Calculated properties

DFT-HSE06 run on indium antimonide, Fe dopant on an In site (remark: this charge state isn't settled) finished: d_NN(Fe–Sb) at q = -1 = 2.67 Å, Fe dopant offset from the lattice site at q = -1 = 0.08 Å